{"compound": "Al9NbTi2", "space_group": "P-3m1", "method": "BEEF-vdW", "near-Fermi-level density of states (DOS, window half-width ≈ 0.4 eV) [states/eV per atom]": 0.570, "G_VRH [GPa]": 70.76, "Young's modulus E in the Hill approximation [GPa]": 176.0, "maximum phonon frequency at Γ (simulation cell) [cm⁻¹]": 349.9, "formation energy referenced to the Pm-3m phases of TiAl3 and NbAl3 [meV per atom]": 0.059, "Poisson's ratio (Hill)": 0.244}
{"compound": "Cl5FO2W2", "space_group": "C2/m", "method": "rVV10", "near-Fermi-level density of states (DOS, window half-width ≈ 0.4 eV) [states/eV per atom]": 0.621, "G_VRH [GPa]": 23.23, "Young's modulus E in the Hill approximation [GPa]": 57.00, "maximum phonon frequency at Γ (simulation cell) [cm⁻¹]": 782.8, "Poisson's ratio (Hill)": 0.227}